Computed values

- Al(CH3)2Cl adsorbed on Al-terminated RuAl(100) precovered with 11.2 CO per nm², 1.07 nm² cell: rev-vdW-DF2 Al-C bond length within the adsorbate 1.95 Å, Al-Cl bond length within the adsorbate 2.13 Å